DFT results

At the HSE06 level, carbon incorporated on the zinc sublattice in Zn$_{3}$MgSe$_{4}$ (P$\bar{4}$3m, cubic) (an ordered alloy) shows a zero-phonon line energy E$_{ZPL}$ for capture of an electron by the defect with charge +2 of 1.64 eV, a reorganization energy for electron capture by the q = +2 defect of 0.77 eV, an average phonon energy for electron capture in charge state +2 of 20 meV, a lower bound on the Huang–Rhys factor S for electron capture in charge state +2 of 38.8, a configuration-coordinate crossing-point barrier for electron capture by the +2 charge state of 0.25 eV and a vertical emission energy for radiative electron capture by the +2 state of 0.87 eV.
According to DD-RSH-CAM, vanadium incorporated on the magnesium sublattice in ZnMgSe$_{2}$ (P$\bar{4}$m2, tetragonal) (an ordered alloy) (remark: this method missed its lab check on levels) has a zero-phonon line energy E$_{ZPL}$ for capture of an electron by the defect with charge +1 of 2.06 eV, a reorganization energy for electron capture by the q = +1 defect of 0.54 eV, an average phonon energy for electron capture in charge state +1 of 26 meV, a lower bound on the Huang–Rhys factor S for electron capture in charge state +1 of 20.7, a configuration-coordinate crossing-point barrier for electron capture by the +1 charge state of 1.08 eV and a vertical emission energy for radiative electron capture by the +1 state of 1.53 eV.